At the HSE06 level, Rb₂KAu₃Bi₂ (space group R-3m) (at 2 GPa) shows a volume of 31.5 Å³ per atom. At the r²SCAN level, L12 CrNi3 (space group Pm-3m) shows a D(E) averaged from about 0.4 eV below to about 0.4 eV above EF of 1.155 states/eV per atom, a spin polarization near EF of 65.40 % and a largest atomic spin magnetic moment of 2.659 μB. At the PET-OMat-S (machine-learned potential) level, C₉Si (space group R3m) shows a minimum optical phonon frequency ω_min at the Γ point (imaginary modes negative) of 227.1 1/cm. According to r²SCAN, Zn5SSe3Te (space group R3m) has a mass density of 6.266 g cm⁻³, a mean nearest-neighbor separation of 2.629 Å, a unit cell dimension a of 3.761 Å, a c-axis lattice parameter of 46.95 Å and a mean distance between the zinc site and the 6 closest atoms of 2.680 Å. At the HISS level, cesium dichlorobromide (CsBrCl₂) (space group P6₃/mmc) shows a calculated lowest direct band-gap energy E_dir of 4.508 eV. At the PBEsol level, Ti₃Zn₂Ga (space group P4/mmm) (-0.75% biaxial strain in the (001) plane) (remark: without LO-TO splitting) shows an ω_max(Γ) of 267 1/cm. At the HSE06 level, AlB₆N₄P₃ (space group R3m) (+3% biaxial strain in the (0001) plane, other dimensions held) shows a calculated band gap of 0.88 eV. At the r²SCAN level, AuAgAl₂ (space group P4/mmm) shows a volume of 16.3 Å³ per atom. At the r²SCAN+D3(BJ) level, xenon (Xe) (space group P6₃/mmc) (at 3 GPa) shows a volume of 44.1 Å³ per atom. According to BEEF-vdW, LiTiPdAl (space group F-43m) has a volume of 14.7 Å³ per atom. At the TASK level, BaBi₂S₂O₄ (space group C2) (remark: doubtful) shows a mh* (harmonic average over directions) of 2.118 m₀. At the optB88-vdW level, Sc₃RuLi₂ (space group P4/mmm) shows a calculated band gap of 0.00 eV. According to HSE06, Cu₄Si₂S₄TeSe (space group Cm) has a calculated band gap of 1.49 eV. At the LAK level, Zr₈FeNi₃ (space group P422) shows a D(E) averaged from about 0.4 eV below to about 0.4 eV above EF of 1.061 states/eV per atom. According to HSE06, Lu₃GaAlN₅ (space group I4mm) has a formation enthalpy of -1.18 eV/atom. According to GFN1-xTB (tight binding), SbB₃P₂As₂ (space group P3m1) has a D(E) averaged from about 0.2 eV below to about 0.2 eV above EF of 0.161 states/eV per atom, a G_VRH of 70.30 GPa, a Young's modulus E in the Hill approximation of 179.3 GPa, an elastic modulus C11 of 272.1 GPa, an elastic modulus C12 of 111.3 GPa and an elastic modulus C13 of 30.06 GPa.